We ran r²SCAN on S at the coincidence boundary between Cu (111) and hexagonal wurtzite AlN (0001) terminated by Al (area per solute 0.72 nm², supercell with 13:9 surface cells, rotation angle 13.9°, in-plane strains in AlN of -2.2% and -2.2%) (remark: not checked against measurements; an idealized interface, with no sites tried inside the AlN; the conductor would break within itself first; includes a transfer of charge that parted faces wouldn't have) and found that its solute segregation energy to the free AlN fracture surface relative to a substitutional site in bulk Cu (negative if bound) is -4.73 eV.
We ran r²SCAN on interfacial In in the Cu(111)/Ti-TiN(111) coincidence interface (Ti-terminated TiN) (area per solute 0.66 nm², supercell with 4:3 surface cells, rotation angle 30°, in-plane strains in TiN of -2.4% and -2.4%) (remark: not checked against measurements; an idealized interface, with no sites tried inside the TiN; the conductor would break within itself first) and found that its fracture-surface segregation energy of a solute in Cu, from a bulk substitutional site to the Cu fracture surface, negative if bound is -1.24 eV.
When zinc impurity at the CSL Σ9 (221)[1-10] symmetric tilt boundary in fcc copper (areal solute density 1/0.77 nm⁻²) is calculated with r²SCAN (remark: not checked against measurements), the surface segregation energy from a substitutional site in bulk Cu, solute at its most stable site on either fracture surface (negative if bound) is -0.29 eV.
We ran r²SCAN on interfacial Co at coincident Cu(111)/Ru(0001) (interfacial solute density of one atom per 0.72 nm², 13:12 surface cells in coincidence at 16.1°, ruthenium layer strained by -2.7% and -2.7%) (remark: not checked against measurements; an idealized interface, with no sites tried inside the Ru; the conductor would break within itself first) and found that its surface segregation energy of the solute at the Ru fracture surface relative to a substitutional site in bulk Cu (negative = favorable) is 0.55 eV.
When Sn at the coincidence interface of Cu(111) with Ta-terminated trigonal Ta2N(0001) (one solute atom per 0.72 nm², matched at 13:9 surface cells, rotated by 13.9°, Ta2N strained by -1.2% and -1.2%) is calculated with r²SCAN (remark: not checked against measurements; an idealized interface, with no sites tried inside the Ta2N; the conductor would break within itself first), the fracture-surface segregation energy of a solute in Cu, from a bulk substitutional site to the Cu fracture surface, negative if bound is -1.51 eV.
We ran r²SCAN on Ag at the Cu/rock-salt TaN coincidence interface (Cu(111) ∥ TaN(111), Ta-terminated) (area per solute 0.72 nm², supercell with 13:9 surface cells, rotation angle 13.9°, in-plane strains in TaN of -2.3% and -2.3%) (remark: not checked against measurements; an idealized interface, with no sites tried inside the TaN; the partner has distorted; the conductor would break within itself first) and found that its fracture-surface segregation energy of a solute in Cu, from a bulk substitutional site to the Cu fracture surface, negative if bound is -0.59 eV.
We ran r2SCAN+rVV10 on S dopant at the coincidence-site-lattice interface between Cu(111) and two stacked graphene sheets (one solute per 0.66 nm² of interface, 12:13 surface-cell match, rotation angle 16.1°, graphene under -1.5% and -1.5% in-plane strain) (remark: not checked against measurements; an idealized interface, with no sites tried inside the graphene) and found that its fracture-surface segregation energy of a solute in Cu, from a bulk substitutional site to the Cu fracture surface, negative if bound is -2.18 eV.
When P at the coincidence interface of Cu(111) with Si-terminated 3C-SiC(111) (one solute atom per 0.72 nm², matched at 13:9 surface cells, rotated by 13.9°, SiC strained by -1.4% and -1.4%) is calculated with r²SCAN (remark: not checked against measurements; an idealized interface, with no sites tried inside the SiC; the conductor would break within itself first; includes a transfer of charge that parted faces wouldn't have), the solute segregation energy to the free SiC fracture surface relative to a substitutional site in bulk Cu (negative if bound) is -2.31 eV.